First-principles data

Formula	Case	Method	Remark	C44 [GPa]	C55 [GPa]	C66 [GPa]
Y,Mo-codoped polar orthorhombic HfO₂ (Pca2₁) with 12.5% Y and 6.25% Mo on the cation sites	zero stress, single Hf₂₆Y₄Mo₂O₆₄ SQS, single domain, axis 1 ∥ long axis, axis 3 ∥ P (fluorite reference)	HSE06	not checked against measurements	85	63	107
polar orthorhombic (Pca21) Hf0.5Zr0.5O2 with La on 6.25% of the cation sites, Y on 6.25% of the cation sites and compensating vacancies on 3.12% of the O sites	stress-free, one quasi-random Hf14Zr14La2Y2O62 cell, single domain, axis 1 the long one and 3 along the polarization as counted from fluorite	r2SCAN	not checked against measurements	74	60	94
La,Mo-codoped polar orthorhombic Hf₀.₅Zr₀.₅O₂ (Pca2₁) with 12.5% La and 6.25% Mo on the cation sites	zero stress, single Hf₁₃Zr₁₃La₄Mo₂O₆₄ SQS, single domain, axis 1 ∥ long axis, axis 3 ∥ P (fluorite reference)	LDA	not checked against measurements	66	59	97